Computed values

When ordered Cd$_{0.25}$Hg$_{0.75}$Se$_{0.25}$S$_{0.25}$Te$_{0.5}$ (No. 8) is calculated with DFT (PBE), the average distance between Se and its 4 nearest neighbours is 2.737 Å and the average distance between S and its 4 nearest neighbours is 2.645 Å.
When Zn$_{2}$Hg$_{4}$Se$_{2}$STe$_{3}$ (Pm, No. 6) is calculated with DFT (PBEsol), the average distance between Se and its 4 nearest neighbours is 2.624 Å and the average distance between S and its 4 nearest neighbours is 2.509 Å.
When Zn$_{4}$SeO$_{3}$ (Amm2, No. 38) is calculated with DFT (PBE), the average distance between Se and its 4 nearest neighbours is 2.382 Å.
We ran r2SCAN meta-GGA on Mg2Cd2HgSe5 (C2) and found that its average distance between Se and its 4 nearest neighbours is 2.627 Å.
We ran DFT (PBE) on Li$_{4}$Ge$_{2}$Se$_{5}$S (P1, No. 1) and found that its average distance between Se and its 4 nearest neighbours is 2.507 Å.